Simulation summary

| Crystal | Space group | Theory | V/N [Å³ per atom] |
|---|---|---|---|
| CoSnSi | F-43m, no. 216 | LDA | 15.4 |